DFT results

## LaScPd₂ [R3̄m, No. 166]
r2SCAN results
nearest-neighbour bond length d(Sc–Pd): 2.75 Å
nearest-neighbour bond length d(La–Pd): 3.18 Å

## C₇H₁₂O₁₀PbS [P1̄, No. 2]
r²SCAN+rVV10 results
nearest-neighbour bond length d(H–O): 0.97 Å
nearest-neighbour bond length d(H–C): 1.08 Å
nearest-neighbour bond length d(C–O): 1.27 Å
C–C nearest-neighbor distance: 1.38 Å
nearest-neighbour bond length d(O–S): 1.46 Å
nearest-neighbour bond length d(Pb–O): 2.49 Å

## ScNi2Sb2 [P4/nmm]
r2SCAN results
nearest-neighbour bond length d(Ni–Sb): 2.43 Å
nearest-neighbour bond length d(Sc–Ni): 2.95 Å

## Ba₄Y₂Cu₅FeO₁₄ [Cmmm, No. 65]
r²SCAN+U results
nearest-neighbour bond length d(Fe–O): 1.83 Å
nearest-neighbour bond length d(Cu–O): 1.86 Å
nearest-neighbour bond length d(Y–O): 2.39 Å
nearest-neighbour bond length d(Ba–O): 2.73 Å